According to r2SCAN+U, Mg14NiCrO16 (P4/mmm, #123) has a modulus of the chromium nuclear quadrupole coupling e²Qq/h of 29.9 MHz and a position of the highest-frequency peak in the chromium NQR spectrum of 14.9 MHz.